DFT results

| Crystal | Space group | Case | Method | Volume [Å³/atom] |
|---|---|---|---|---|
| monoclinic BiPSe2I2 | Pm | - | r2SCAN+D3(BJ) | 32.7 |
| tetragonal ZrGaAl2 | I4/mmm | pressurized to 5 GPa | DFT-HSE06 | 16.8 |